α-quartz silica, Va_Si–Hᵢ center, net spin 2 μB at charge +1 and 1 μB at charge 0 / HISS (remark: one vibration describes it poorly; such barriers missed their lab check, and real ones can be far lower) / classical barrier for electron capture at charge state +1 (configuration-coordinate diagram): 1.46 eV / ΔEb for e⁻ capture (Marcus), initial charge state +1: 0.40 eV / classical barrier for hole capture at charge state 0 (configuration-coordinate diagram): 0.01 eV / Marcus barrier for hole capture in charge state 0: 0.03 eV
2H-aluminum nitride, Zn_Al–Va_Al center, net spin 3 μB at charge -1 and 2 μB at charge -2 / r²SCAN (remark: the spin is unsure; the pair isn't bound at some charges; from an extrapolated curve; such barriers missed their lab check, and real ones can be far lower) / classical barrier for hole capture at charge state -2 (configuration-coordinate diagram): 0.98 eV
baddeleyite (zirconia), Cᵢ center, net spin 1 μB at charge +3 and 0 μB at charge +2, in a metastable form at charge +2 / r²SCAN (remark: one charge is never the lowest (negative U); the host also self-traps holes; from an extrapolated curve; such barriers missed their lab check, and real ones can be far lower) / classical barrier for hole capture at charge state +2 (configuration-coordinate diagram): 0.00 eV
4H-silicon carbide, Fe_Si center, on the hexagonal site of Si, net spin 5 μB at charge -1 and 4 μB at charge -2 / DD-r²SCAN (remark: such barriers missed their lab check, and real ones can be far lower) / classical barrier for electron capture at charge state -1 (configuration-coordinate diagram): 0.01 eV / ΔEb for e⁻ capture (Marcus), initial charge state -1: 0.01 eV